DFT results

Compound  Symmetry  Theory  Formation energy from the elements [eV atom⁻¹]
ScNiCu  Imma  r2SCAN meta-GGA  -0.37
chalcopyrite CuAlSe2  -  rVV10  -0.62
BaZnIn  #12  r²SCAN+SOC  -0.41
CoPtGe2Si2  #166  PET-OMat-S (machine-learned potential)  -0.32